Computed values

* gaseous Cu(nacnac)(PF3), name: (N,N'-dimethyl-2,4-pentanediiminato)(trifluorophosphine)copper: G0W0@ωB97X-D3(BJ)//ωB97X-D3(BJ) (remark: not checked against measurements) BE of occupied level 31 (levels counted from the highest, degeneracies grouped) 22.6 eV, BE of occupied level 32 (levels counted from the highest, degeneracies grouped) 23.5 eV, BE of occupied level 33 (levels counted from the highest, degeneracies grouped) 24.1 eV, BE of occupied level 34 (levels counted from the highest, degeneracies grouped) 27.7 eV, BE of occupied level 35 (levels counted from the highest, degeneracies grouped) 38.3 eV, BE of occupied level 36 (levels counted from the highest, degeneracies grouped) 39.8 eV